Simulation summary

| Crystal | Case | Method | Remark | Calculated smallest direct gap [eV] |
|---|---|---|---|---|
| WTe₂ | 2D sheet, -0.8% uniaxial strain in its plane, at right angles to a shortest lattice vector | HSE06@PBE | doubtful: the step to a band edge, which was taken from another method's bands, may not hold here | 1.839 |